Computed values

| formula | space group | system | theory | Mg Bader charge q (ground state) [e] | defect-induced change in the Bader charge on magnesium [e] |
|---|---|---|---|---|---|
| MgO | Fm-3m | F on O's site next to N on O's site, charge 0, atom: Mg with 1 N at 2.04 Å, 4 O at 2.04 to 2.13 Å and 1 F at 2.28 Å, 2.0 Å from the defect | r²SCAN | 1.65 | -0.02 |